{"formula": "NaBaIn2GaP4", "sg": "P-42m", "xc": "DFT-PBE", "remark": "doubtful: the cell and its end members may not have kept one structure", "energy of mixing from NaBaIn3P4 and NaBaGa3P4 in the P-43m structure [meV/atom]": -11.43}